With DFT (r2SCAN), we obtain for AcNp2O8 (C2/m, no. 12) a site moments (Np) of 0.45 μB.
With DFT (r2SCAN), we obtain for Ag3PdF6 (P21/c, no. 14) a site moments (Pd) of 0.63 μB.
Calculations on GdMgPd (P-62m, no. 189) with DFT (r2SCAN) yield a site moments (Gd) of 7.19 μB.
Calculations on CuRh3O6 (R3, no. 146) with DFT (r2SCAN) yield a site moments (Cu) of 0.74 μB.
Calculations on Rb3MnIn3Br8 (R-3m, no. 166) with r2SCAN+U+rVV10 yield a site moments (Mn) of 4.60 μB.
Calculations on Ag2RhBr6 (P-31m, no. 162) with r2SCAN+rVV10 yield a site moments (Ag) of 0.13 μB, a site moments (Rh) of 0.08 μB and a site moments (Br) of 0.07 μB.
With r2SCAN+rVV10, we obtain for Ba4GaBr3 (P2/c, no. 13) a site moments (Ga) of 0.12 μB.
With DFT (r2SCAN), we obtain for EuZnIO6 (P312, no. 149) a site moments (Eu) of 6.01 μB and a site moments (O) of -0.03 μB.
With DFT (r2SCAN), we obtain for AgPdF4 (I4/mcm, no. 140) a site moments (Ag) of 0.12 μB, a site moments (Pd) of 0.51 μB and a site moments (F) of 0.05 μB.
With r2SCAN+U, we obtain for Rb2FePu3O12 (C2/m, no. 12) a site moments (Fe) of 3.90 μB.
Calculations on Rb5N2I4 (P2/m, no. 10) with r2SCAN+rVV10 yield a site moments (N) of 0.15 μB.
With DFT (r2SCAN), we obtain for Mn2Co4GaAl (P4/mmm, no. 123) a site moments (Co) of 0.88 μB, a site moments (Ga) of -0.08 μB and a site moments (Al) of -0.10 μB.